LaYO3 (P-3m1) / HSE06 hybrid DFT / computed VBM–CBM gap: 5.1 eV
trigonal H2CdO2 (P-3m1), isolated sheet, 1 ML / HSE06@PBE / computed lowest direct bandgap: 3.885 eV
trigonal Li2HfN2 (10-11) (P-3m1), 10.0 Å slab / r2SCAN meta-GGA / VBM depth below vacuum: 3.5 eV
monoclinic ordered In0.5Ga0.5Te (Pm) / PBE+D3 (remark: doubtful: the gap is so narrow that the bands may be crossed or inverted) / computed lowest direct bandgap: 0.192 eV
rhombohedral SrCu2Ga (11-20) (R-3m), 6.4 Å slab / DFT (PBEsol) / E_vac − E_F: 3.5 eV
trigonal Mg4H2O5 (P-3m1), isolated sheet, 1 ML / PBE+D3(BJ) / computed lowest direct bandgap: 2.630 eV
Mo3SeS5, isolated sheet / DFT (PBE) (remark: doubtful: the cell and its end members may not have kept one structure) / enthalpy of mixing from the two-dimensional end members MoSe2 and MoS2 of the same structure type: -0.089 meV per atom
Ru4Ge3C (R3), neutral Ru vacancy (site 1 of 2), 32-atom cell, from the pure elements / DFT-LDA (remark: doubtful: it includes the strain energy of another functional's geometry) / energy of formation: 1.3 eV
SnSi5C6 (P3m1), neutral C vacancy (site 4 of 6), 48-atom cell / DFT (PBEsol) / average nearest-neighbor outward relaxation at the defect site: 0.012 Å / largest host-atom relaxation distance: 0.146 Å
TiSnS4 (P3m1), Ta substituting for Ti, 1 in 4 / PBE+D3(BJ) (remark: doubtful) / total spin moment per cell: 0.106 Bohr magnetons / largest atomic spin magnetic moment: 0.020 Bohr magnetons
alpha-pentatantalum trisilicide, germanium replacing silicon (9-fold site), 16.7% Ge doping / DFT (PBE) / lattice parameter a: 6.578 Å / c-axis length: 11.98 Å / mean dopant-site bond length (CN = 9): 2.634 Å / relative change in volume per atom: 0.844 %
monoclinic FeCoNi2B4 (Pm), aluminum replacing iron, substituted fraction x = 1/4 / RPBE (remark: doubtful: it includes the strain energy of another functional's geometry) / energy of substitution: 1.2 eV
rhombohedral AlBN2 (R3m), oxygen replacing nitrogen (site 4 of 4), substituted fraction x = 1/16 / DFT (PBE) (remark: doubtful) / computed largest spacing between adjacent energy levels near the Fermi level: 0.659 eV
CdGeI4 (Pm), sheet, 1 layer / HSE06@PBE / computed VBM–CBM gap: 2.7 eV
NiAs-type palladium antimonide, lead replacing antimony, substituted fraction x = 1/16 / DFT (PBE) (remark: doubtful: it includes the strain energy of another functional's geometry) / energy of substitution: 0.3 eV
bcc iron (1 1 1) (Im-3m), 7.2 Å slab / MACE-MPA-0 (machine-learned potential) / surface formation energy: 2.7 J/m2; vs observed: Fe (Im-3m): mean surface energy = 2.17 J/m²